Formula & Theory & Remark & Result \\
\hline
P63/mmc MoSe2(0001) on Cmcm InVO4(010) & r2SCAN+rVV10 with HSE06 band edges & - & valence band step from the substrate to the film 4.00 eV; conduction band step from the substrate to the film 0.753 eV \\
gallium nitride (110) [F$\bar{4}$3m] on top of MgSe$_2$(110) [Pa$\bar{3}$], lattice match 2 & r2SCAN+rVV10 with HSE06 band edges & - & valence band step from the substrate to the film -0.691 eV; conduction band step from the substrate to the film -0.353 eV \\
R-3m CuAlO2(01-12) on Fm-3m NiO(100) & r2SCAN+rVV10 with HSE06 band edges & - & valence band step from the substrate to the film 1.16 eV; conduction band step from the substrate to the film 0.0278 eV \\
potassium tetrachloroplatinate (100) [P4/mmm] on top of Sb$_2$TeSe$_2$(0001) [R3m] & r2SCAN+rVV10 with HSE06 band edges & - & valence band step from the substrate to the film -0.690 eV; conduction band step from the substrate to the film 1.88 eV \\
P63mc CdSe(10-10) on P42/nmc HfO2(101), fit 3 & r2SCAN+rVV10 with HSE06 band edges & - & valence band step from the substrate to the film 2.44 eV; conduction band step from the substrate to the film -2.40 eV \\
tantalum(V) nitride (001) [Cmcm] on top of niobium pentoxide (100) [C2/c] & r2SCAN+rVV10 with HSE06 band edges & - & valence band step from the substrate to the film 2.64 eV; conduction band step from the substrate to the film 0.767 eV \\
calcium sulfide (100) [Fm$\bar{3}$m] on top of BaHfN$_2$(001) [P4/nmm], lattice match 2 & r2SCAN+rVV10 with HSE06 band edges & - & valence band step from the substrate to the film -2.56 eV; conduction band step from the substrate to the film -1.31 eV \\
calcium telluride (100) [Fm$\bar{3}$m] on top of BaAu$_2$O$_4$(112) [I4$_1$/a] & r2SCAN+rVV10 with HSE06 band edges & - & valence band step from the substrate to the film 1.51 eV; conduction band step from the substrate to the film 0.528 eV \\
F-43m ZnS(110) on Pnma YCuS2(100) & r2SCAN+rVV10 with HSE06 band edges & - & valence band step from the substrate to the film -0.570 eV; conduction band step from the substrate to the film 0.182 eV \\
zirconium disulfide (0001) [P$\bar{3}$m1] on top of SrMg$_2$Bi$_2$(0001) [P$\bar{3}$m1] & r2SCAN+rVV10 with HSE06 band edges & - & valence band step from the substrate to the film -1.80 eV; conduction band step from the substrate to the film -0.698 eV \\
F-43m ErAuSn(110) on Pnma Sb2S3(100) & r2SCAN+rVV10 with HSE06 band edges & 4f levels left out & valence band step from the substrate to the film 1.38 eV; conduction band step from the substrate to the film -0.383 eV \\
cadmium telluride (100) [F$\bar{4}$3m] on top of copper aluminum oxide (11$\bar{2}$0) [R$\bar{3}$m], lattice match 2 & r2SCAN+rVV10 with HSE06 band edges & - & valence band step from the substrate to the film 0.342 eV; conduction band step from the substrate to the film -1.86 eV \\
zinc silicate (21$\bar{3}$1) [R$\bar{3}$] on top of silica(101) [I$\bar{4}$2d] & r2SCAN+rVV10 with HSE06 band edges & - & valence band step from the substrate to the film 1.30 eV; conduction band step from the substrate to the film -1.67 eV \\
barium titanate (100) [Amm2] on top of SrZn$_2$As$_2$(10$\bar{1}$1) [P$\bar{3}$m1] & r2SCAN+rVV10 with HSE06 band edges & - & valence band step from the substrate to the film -3.55 eV; conduction band step from the substrate to the film -1.12 eV \\
R-3 BaSnF6(10-10) on C2/c GdNbO4(010) & r2SCAN+rVV10 with HSE06 band edges & 4f levels left out & valence band step from the substrate to the film -2.95 eV; conduction band step from the substrate to the film -0.385 eV \\
Sb$_2$Te$_2$Se(0001) [R$\bar{3}$m] on top of cadmium sulfide (111)A [F$\bar{4}$3m] & r2SCAN+rVV10 with HSE06 band edges & - & valence band step from the substrate to the film 0.761 eV; conduction band step from the substrate to the film -1.14 eV \\
zinc tin phosphide (110) [I$\bar{4}$2d] on top of CsHgF$_3$(110) [Pm$\bar{3}$m] & r2SCAN+rVV10 with HSE06 band edges & - & valence band step from the substrate to the film 1.75 eV; conduction band step from the substrate to the film 1.13 eV \\
F-43m ZnTe(110) on R-3m KTbS2(10-14) & r2SCAN+rVV10 with HSE06 band edges & 4f levels left out & valence band step from the substrate to the film 1.20 eV; conduction band step from the substrate to the film 0.0946 eV \\
F-43m GaAs(110) on P4/nmm SnO(001) & r2SCAN+rVV10 with HSE06 band edges & - & valence band step from the substrate to the film -0.0468 eV; conduction band step from the substrate to the film 1.02 eV \\
zinc oxide (10$\bar{1}$0) [P6$_3$mc] on top of cadmium diphosphide (100) [Pna2$_1$], lattice match 3 & r2SCAN+rVV10 with HSE06 band edges & - & valence band step from the substrate to the film -1.75 eV; conduction band step from the substrate to the film -1.34 eV \\
barium zinc fluoride (010) [Cmc2$_1$] on top of copper indium diselenide (110) [I$\bar{4}$2d] & r2SCAN+rVV10 with HSE06 band edges & - & valence band step from the substrate to the film -4.39 eV; conduction band step from the substrate to the film 2.04 eV \\
platinum(II) sulfide (101) [P4$_2$/mmc] on top of indium phosphide (110) [F$\bar{4}$3m] & r2SCAN+rVV10 with HSE06 band edges & - & valence band step from the substrate to the film 0.0847 eV; conduction band step from the substrate to the film 0.269 eV \\
P42/mnm TiO2(110) on P-1 In4Sn3O12(01-1) & r2SCAN+rVV10 with HSE06 band edges & - & valence band step from the substrate to the film 0.162 eV; conduction band step from the substrate to the film 0.756 eV \\
R-3 CrGeTe3(0001) on P63/mmc WSe2(0001) & r2SCAN+rVV10 with HSE06 band edges & - & valence band step from the substrate to the film 0.0705 eV \\